PET-OMat-S (machine-learned potential) run on Ti₄CoAl₃ (Cm, No. 8), biaxially strained by +0.5% in the (001) plane finished: E(ε) − E(0) = 0.342 meV/atom, mean biaxial stress (tension positive) = 0.720 GPa